1. PdRb2F6 in Fm-3m: r2SCAN mean on site force constant (Rb) 33 N/m, mean on site force constant (Pd) 820 N/m, mean on site force constant (F) 137 N/m
2. lanthanum disilicate (La2Si2O7) in P1: r2SCAN mean on site force constant (La) 197 N/m, mean on site force constant (Si) 710 N/m, mean on site force constant (O) 275 N/m
3. rubidium hexafluorobismuthate (RbBiF6) in R-3: r2SCAN mean on site force constant (Rb) 28 N/m, mean on site force constant (Bi) 669 N/m, mean on site force constant (F) 124 N/m
4. Rb2PdSe2 in Immm: r²SCAN+rVV10 mean on site force constant (Rb) 33 N/m, mean on site force constant (Pd) 162 N/m, mean on site force constant (Se) 103 N/m
5. wurtzite boron nitride: r2SCAN mean on site force constant (B) 525 N/m, mean on site force constant (N) 610 N/m
6. PrNi2B2C in I4/mmm: r2SCAN mean on site force constant (Pr) 162 N/m, mean on site force constant (Ni) 148 N/m, mean on site force constant (B) 219 N/m, mean on site force constant (C) 348 N/m
7. Bi2GeO5 in Cmc2_1: r2SCAN mean on site force constant (Bi) 197 N/m, mean on site force constant (Ge) 546 N/m, mean on site force constant (O) 197 N/m
8. CoAgPO4 in P-1: r²SCAN+U mean on site force constant (Ag) 72 N/m, mean on site force constant (Co) 165 N/m, mean on site force constant (P) 953 N/m, mean on site force constant (O) 323 N/m
9. alpha-manganese selenide: r2SCAN mean on site force constant (Mn) 55 N/m, mean on site force constant (Se) 84 N/m
10. barite (barium sulfate): r2SCAN mean on site force constant (Ba) 88 N/m, mean on site force constant (S) 1233 N/m, mean on site force constant (O) 351 N/m
11. NiAgF3 in R-3c: r²SCAN+U mean on site force constant (Ag) 53 N/m, mean on site force constant (Ni) 227 N/m, mean on site force constant (F) 100 N/m
12. Ca9O2F14 in P-3: r2SCAN mean on site force constant (Ca) 152 N/m, mean on site force constant (O) 198 N/m, mean on site force constant (F) 80 N/m
13. layered perovskite calcium pyroniobate in P2_1: r2SCAN mean on site force constant (Ca) 115 N/m, mean on site force constant (Nb) 528 N/m, mean on site force constant (O) 209 N/m
14. AuRb3Ge4 in Pmmn: r2SCAN mean on site force constant (Rb) 23 N/m, mean on site force constant (Au) 81 N/m, mean on site force constant (Ge) 106 N/m
15. topaz (Al2SiO4F2): r2SCAN mean on site force constant (Al) 364 N/m, mean on site force constant (Si) 724 N/m, mean on site force constant (O) 352 N/m, mean on site force constant (F) 196 N/m
16. Fe2Sr2OSe2F2 in I4/mmm: r2SCAN mean on site force constant (Sr) 101 N/m, mean on site force constant (Fe) 93 N/m, mean on site force constant (O) 121 N/m, mean on site force constant (Se) 93 N/m, mean on site force constant (F) 78 N/m